Simulation summary

AgAuPbO2 (C2/c) / DFT-r2SCAN / mean distance from Pb to its 4 nearest neighbours: 2.362 Å
Cd2Pb2PSb3 (C2, #5) / DFT-r2SCAN / mean distance from Pb to its 4 nearest neighbours: 2.855 Å